DFT results

crystal	symmetry	system	functional	remark	l = 1 component of the spin population in the atom's PAW sphere [electrons]
β-Ga2O3	-	C_O-Si_Ga complex, charge 0, spin 1/2, on the Ga site with 4 O at a mean 1.84 Å and the O site with 3 Ga at a mean 1.87 Å, about C1 symmetry, nucleus: O with 3 Ga at 1.85 to 1.94 Å, 2.97 Å from the atom with the most spin	HSE06	-	0.019
HfZrO4	#7	Ga_Hf-V_O complex, polar orthorhombic phase, Hf and Zr in alternate (001) planes, charge 0, spin 1/2, on the O site with 2 Hf and 1 Zr at a mean 2.11 Å, about C1 symmetry, nucleus: O with 1 Hf at 2.03 Å and 2 Zr at 2.04 to 2.13 Å, 2.75 Å from the atom with the most spin	HSE06	this charge is never the stable one	0.015
zincblende GaAs	#216	N_As-H_i complex, charge 0, spin 1/2, about C3v symmetry, nucleus: N with 1 H at 1.04 Å and 3 Ga at 2.05 Å, part of the defect, 3.23 Å from the atom with the most spin	HSE06	-	0.046
α-quartz GeO2	#152	F_O-F_O complex, charge +1, spin 1/2, about C1 symmetry, nucleus: O with 2 Ge at 1.74 to 1.76 Å, 3.07 Å from the atom with the most spin	HSE06	this charge is never the stable one	0.013
hexagonal La2O3	-	Cu_La, charge -1, spin 1/2, about Cs symmetry, nucleus: O with 1 Cu at 2.05 Å and 3 La at 2.35 to 2.38 Å, 2.05 Å from the atom with the most spin	HSE06	-	0.073
wurtzite GaN	-	Pd_Ga, charge 0, spin 3/2, about C3v symmetry, nucleus: N with 3 Ga at 1.93 to 1.94 Å and 1 Pd at 2.09 Å, 2.09 Å from the atom with the most spin, mean of 4 alike	HSE06	-	0.217
BN	#216	C_B-O_N complex, charge -1, spin 1/2, about Cs symmetry, nucleus: N with 4 B at 1.54 to 1.59 Å, 2.42 Å from the atom with the most spin	HSE06	-	0.007
zinc-blende GaP	F-43m	N on P's site next to O on P's site, charge 0, spin 1/2, about Cs symmetry, nucleus: N with 4 Ga at 2.02 to 2.05 Å, part of the defect, 2.05 Å from the atom with the most spin	HSE06	-	0.045